First-principles data

Formula	Symmetry	Case	Method	Bader charge of O (mean over 2 atoms 3.3 Å from the defect's centre) [e]	Bader charge of Hf (one atom 3.4 Å from the defect's centre) [e]	Bader charge of O (one atom 3.4 Å from the defect's centre) [e]	Bader charge of O (one atom 3.7 Å from the defect's centre) [e]	Bader charge of O (one atom 3.8 Å from the defect's centre) [e]	Bader charge of O (one atom 4.7 Å from the defect's centre) [e]
monoclinic HfO2	P21/c	pair made of a Ca-on-Hf substitution and a S-on-O substitution, defect charge 0, O site with CN = 3, host d(O–Hf) = 2.04–2.14 Å	r2SCAN	-1.33	2.60	-1.28	-1.34	-1.29	-1.33